DFT results

r²SCAN gives the v_Ta⁰ defect in hexagonal TaRuCo (space group P6₃/mmc) (periodic cell with 36 atoms) an average displacement of first-nearest-neighbor atoms away from the defect site of -0.253 Å and a maximum host-atom displacement Δr_max of 1.380 Å.

r²SCAN gives the Ti_Ni⁰ defect in cubic ordered Hf₀.₅Ti₀.₅Ni₂ (space group F4̄3m) (periodic cell with 24 atoms) an average displacement of first-nearest-neighbor atoms away from the defect site of -0.015 Å and a maximum host-atom displacement Δr_max of 0.149 Å.

r²SCAN gives the v_Cu⁰ defect in L13 Pt₃Cu (periodic cell with 32 atoms) an average displacement of first-nearest-neighbor atoms away from the defect site of -0.021 Å and a maximum host-atom displacement Δr_max of 0.027 Å.

r²SCAN gives the v_Sc⁰ defect (site 1 of 2) in tetragonal Y₂Sc₅InN₈ (space group P4/mmm) (periodic cell with 32 atoms) an average displacement of first-nearest-neighbor atoms away from the defect site of 0.184 Å and a maximum host-atom displacement Δr_max of 0.253 Å.

r²SCAN predicts that the v_Ni⁰ defect in tetragonal La₂RhNiB₂N₂ (space group P4̄m2) (periodic cell with 32 atoms) has an average displacement of first-nearest-neighbor atoms away from the defect site of 0.109 Å and a maximum host-atom displacement Δr_max of 0.127 Å.

r2SCAN+rVV10 predicts that the Te_Ge⁰ defect (site 2 of 3) in monoclinic Ge₃Sb₂Se₂Te₄ (space group Cm) (periodic cell with 33 atoms) has an average displacement of first-nearest-neighbor atoms away from the defect site of 0.375 Å and a maximum host-atom displacement Δr_max of 0.409 Å.

r²SCAN predicts that the v_Hf⁰ defect (site 2 of 2) in tetragonal Hf₃FePt₁₂ (space group P4/mmm) (periodic cell with 32 atoms) has an average displacement of first-nearest-neighbor atoms away from the defect site of -0.035 Å and a maximum host-atom displacement Δr_max of 0.189 Å.

r²SCAN gives a neutral Ta-on-Al antisite in Ta4Al3 (space group P6/mmm) (28-atom cell) an average displacement of first-nearest-neighbor atoms away from the defect site of -0.004 Å and a maximum host-atom displacement Δr_max of 0.041 Å.